Computed values

| Formula | Functional | Remark | Thermochemical threshold Eth(0 K) [eV] |
|---|---|---|---|
| the gas-phase dissociative ionization e⁻ + SiH2Cl → SiH2⁺ + Cl + 2 e⁻ | r2SCAN-D4//ωB97X-D3(BJ) | not checked against measurements | 12.91 |